DFT results

AbbA-BccB-CaaC-stacked 3-layer InSe, stacking listed bottom to top, anions in uppercase / rev-vdW-DF2 (remark: not checked against measurements) / separation of the closest atomic planes of layers 1 and 2 (numbered bottom to top) 3.007 Å / separation of the closest atomic planes of layers 2 and 3 (numbered bottom to top) 3.007 Å
clean Si(001)-2×1, calculated in a cell of four dimers, neutral C atom on Si's site, computational cell spanning 1.18 nm^2 / HSE06-D3(BJ)//r2SCAN+rVV10 (remark: its k-points omit Γ, so the gap may be too wide) / calculated gap of the thin slab with its surface states (with C in the fourth atomic layer (under a dimer row)) 0.71 eV / highest occupied level of the slab (with C in the fourth atomic layer (under a dimer row), relative to vacuum) -5.40 eV / lowest unoccupied level of the slab (with C in the fourth atomic layer (under a dimer row), relative to vacuum) -4.69 eV / calculated gap of the thin slab with its surface states (with C in the sixth atomic layer) 0.82 eV / highest occupied level of the slab (with C in the sixth atomic layer, relative to vacuum) -5.49 eV / lowest unoccupied level of the slab (with C in the sixth atomic layer, relative to vacuum) -4.67 eV
vapor-phase elimination of atomic Br from MgClBr to give MgCl / PBE0-D3(BJ)//ωB97X-D3(BJ) (remark: not checked against measurements) / BDE at 0 K 4.01 eV
Al adatom on Al-terminated L10 TiAl(100), most stable termination, unreconstructed / PBEsol (remark: not checked against measurements) / E_f^eff at 300 °C (relative to stoichiometric bulk) 0.89 eV
elementary step CH3CH2C* + * → CH3CHC* + H* on Ir(111) / harmonic transition-state theory on optB88-vdW//rev-vdW-DF2 (remark: the same calculation in rev-vdW-DF2 missed its lab check on barriers) / base-10 logarithm of the forward reaction rate constant in s⁻¹ at 200 °C 4.5 / base-10 logarithm of the forward reaction rate constant in s⁻¹ at 300 °C 6.0 / base-10 logarithm of the forward reaction rate constant in s⁻¹ at 400 °C 7.0 / log10 of the reverse rate coefficient in s⁻¹ per surface site at 300 °C, for unit coverages of the reacting species 6.5
amorphous In-Ga oxide (In:Ga = 1:1), O atom (bonded to 1 In and 2 Ga; to 2 In and 2 Ga without the defect; 3.22 Å from the defect) at an O vacancy (charge 0; the missing O was bonded to 1 In and 2 Ga; nearest metals Ga at 1.6 Å, In at 2.2 Å, Ga at 3.1 Å, Ga at 3.7 Å and In at 3.8 Å) / r2SCAN (remark: such values missed their lab check; a learned potential made the glass) / ¹⁷O NMR quadrupolar coupling parameter C_Q 4.37 MHz / η (EFG) 0.68
amorphous InGaZnO4, O atom (bonded to 1 In, 1 Ga and 1 Zn; 3.48 Å from the defect) at interstitial H (charge +1; as a hydroxyl; nearest metals Zn at 2.3 Å, In at 2.5 Å, In at 2.6 Å, Ga at 2.8 Å and Zn at 3.0 Å) / r2SCAN (remark: such values missed their lab check; a learned potential made the glass) / ¹⁷O NMR quadrupolar coupling parameter C_Q 5.38 MHz / η (EFG) 0.35
model 4 of a 4H-SiC slab with SiO2-covered polar surfaces, C atom (bonded to 1 C at 1.64 Å and 3 Si at 1.90 to 1.93 Å; 2.6 Å from the defect's centre; 1.3 Å into the 4H-SiC from the interface at the Si face (0001) of 4H-SiC) at a regular C-C bond with added H (charge +1; 0.2 Å into the 4H-SiC from the interface at the Si face (0001) of 4H-SiC) in a stack / r2SCAN ΔSCF on HSE06 geometries (remark: atoms' shifts narrowly missed their lab check; one small model of the interface; the passivant doesn't stay bonded at the defect) / C 1s core-level shift relative to the mean binding energy inside defect-free 4H-SiC 1.04 eV